DFT results

Compound  Symmetry  Theory  Result
CsO₈Se₂Tl  R-3, #148  r²SCAN  field gradient Vzz (Se) -5.70 ×10²¹ V/m²; field gradient's asymmetry (Se) 0.00
SrPdAlSi2  I-4m2  r²SCAN  field gradient Vzz (Sr) 0.40 ×10²¹ V/m²; field gradient's asymmetry (Sr) 0.00; quadrupole coupling size (Sr) 2.97 MHz; highest NQR line (Sr) 0.495 MHz; field gradient Vzz (Pd) -3.54 ×10²¹ V/m²; field gradient's asymmetry (Pd) 0.00